1. KAgNaIrH6 (space group F-43m): RPA@r²SCAN (remark: doubtful: the cell and its end members may not have kept one structure) mixing energy relative to K2NaIrH6 and Ag2NaIrH6 in the Fm-3m structure 22.95 meV atom⁻¹